DFT results

| Formula | Symmetry | System | lab value | Method | Remark | Result |
|---|---|---|---|---|---|---|
| MnFe3 | P63/mmc | no spin | - | PBE | - | V/N 10 Å3/atom |
| lithium nickel dioxide | I41/a | - | - | r2SCAN+U | the magnetic order is undecided | maximum on-site magnetic moment 0.99 μB; μ_0M 0.17 T |
| Pd3As5Br21 | P-1 | - | - | HSE06 | - | calculated energy gap 2.5 eV |
| LiLuSn | P63mc | - | - | r2SCAN | - | V/N 22 Å3/atom |
| AlLi2RbF6 | Immm | - | - | r2SCAN | - | V/N 13 Å3/atom |
| La2Pt | Pnma | - | - | r2SCAN | - | crystal density 9.04 g/cm³; energy above the convex hull of competing phases 15 meV/atom; E_coh 5.41 eV atom⁻¹; DOS at the Fermi level 1.00 per eV per atom |
| Lu3BC3 | Cmcm | - | - | r2SCAN | - | net magnetization 0.0 Bohr magnetons per atom |
| chromium(III) nitride | P63/mmc | - | CrN (Fm-3m): formation enthalpy -29.8 kcal/mol (298 K) | r2SCAN | - | formation enthalpy -0.8 eV atom⁻¹ |
| InFeI4Br | P1 | - | - | r2SCAN+U | - | V/N 51 Å3/atom |
| OsScBa2O6 | Fm-3m | - | - | HSE06 | - | μ_0M 0.00 T |
| Os2BaKO6 | Fm-3m | - | - | r2SCAN | - | formation enthalpy -1.7 eV atom⁻¹ |
| ZnGe5As2 | P-4m2 | - | - | HSE06 | - | calculated smallest direct band-gap energy E_g,dir 0.19 eV |
| UMgRa2O6 | Fm-3m | - | - | r2SCAN | - | net magnetization 0.0 Bohr magnetons per atom |
| VNaCl3 | Cmcm | - | - | PBE | - | V/N 25 Å3/atom |
| Na5AuSb2 | R-3m | - | - | r2SCAN+rVV10 | - | modulus of rigidity 8 GPa; modulus of elasticity 23 GPa |
| VIrB | P-62m | no spin | - | r2SCAN | - | modulus of rigidity 123 GPa; modulus of elasticity 326 GPa |
| cubic Fe2CsF6 | - | - | - | r2SCAN | - | formation enthalpy -2.7 eV atom⁻¹ |
| NiNa2O2 | Cmc21 | - | - | PBEsol | - | formation enthalpy -1.2 eV atom⁻¹ |
| arsenopyrite-type FeSbS | - | - | - | HSE06 | - | calculated smallest direct band-gap energy E_g,dir 1.66 eV |
| K35F39 | P2/m | - | - | HSE06 | - | calculated energy gap 3.2 eV |
| vanadium trifluoride oxide | I-4 | - | VOF3 (phase not stated): density 2.459 g/cm³ (293 K, pycnometry) | r2SCAN+rVV10 | - | crystal density 3.31 g/cm³; E_coh 4.97 eV atom⁻¹ |
| AlBeOs2V4 | Pm | - | - | r2SCAN | - | formation enthalpy -0.4 eV atom⁻¹ |
| YbTlCl3 | Pnma | - | - | r2SCAN+rVV10 | - | net magnetization 0.0 Bohr magnetons per atom |
| NbHfYO6 | P-1 | - | - | r2SCAN | - | energy above the convex hull of competing phases 30 meV/atom |